Calculated properties

formula	space group	case	functional	remark	result
α-alumina	-	complex formed by germanium substituting for aluminum and an oxygen interstitial, ground-state structure at each charge state q	HSE06	the pair may not be bound; it may have changed its form; not checked against measurements	formation energy at -2% (001) biaxial strain relative to the unstrained crystal, charge state +1, Fermi level at the valence band maximum 386 meV
the aqueous cleavage of the Sn-O bond of Sn(CH3)(OH)2-OSn(OH)2CH3 (a cluster model of a tin-oxo resist) by acetic acid	-	3 further explicit waters, etchant at 1 mol/L, a path on which the metal first binds the new group	ωB97M-V/SMD//B3LYP-D4	this method missed its lab check; the vibrations don't confirm a saddle; includes the metal's uptake of water; the metal may hold too few waters; forms with a further bridge, which can be much lower, were left out	ΔE$_{el}$(separated reactants → TS1, Sn–O formation + H transfer) -79.8 kJ/mol
cubic boron arsenide	F$\bar{4}$3m	strontium substituting for boron	r2SCAN with HSE06 band edges	this method missed its lab check	(0/-1) level relative to the valence band maximum 1.00 eV; (0/-1) level's depth below the conduction band minimum 0.83 eV
wurtzite gallium nitride	P6$_3$mc	complex formed by phosphorus substituting for nitrogen and a gallium interstitial, charge +1, C1 symmetry, local vibrational mode: the highest of 4 found about its light atoms, in a phonon gap	r²SCAN	-	kinetic energy distribution (KED) fraction for the P atom in the defect 0.68; kinetic energy fraction of the mode localized on a N atom near the defect 0.08; mode KE fraction on one Ga (2.23 Å from defect P) 0.07; mode KE fraction on one Ga (2.32 Å from defect P) 0.05; vibration angle of the defect's P atom with respect to the c-axis 74 degrees